{"compound": "spinel ZnCr₂O₄", "method": "RPBE", "spin moment of Cr [μB]": 2.39}